First-principles data

Within DFT (r2SCAN), O replacing Si at a full screw dislocation in elemental silicon (Si) (Fd3̄m) (Burgers vector 1/2⟨110⟩, line along ⟨110⟩, core structure: glide set, reconstructed with a double period, one defect per 15.4 Å of line) (remark: not checked against measurements) is found to have a charge transition level ε(0/-1) in the bulk, relative to the VBM of 0.55 eV.